First-principles data

At the ωB97M-V//r2SCAN+rVV10 level, the reaction O-H* + InMe2(dmp) → O-InMe(dmp)* + CH4 (first ligand exchange; dmp = 3-dimethylaminopropyl) on hydroxylated wurtzite ZnO(0001) surface with a bridging OH density of 5.6 nm⁻² (surface supercell of 1.08 nm²) (remark: r2SCAN+rVV10 missed its lab check on barriers; the polar slab has an unscreened field) shows an activation energy from an intermediate of 1.15 eV, a transition state energy with respect to the isolated reactants of -0.66 eV and a backward barrier from the adsorbed products of 1.24 eV.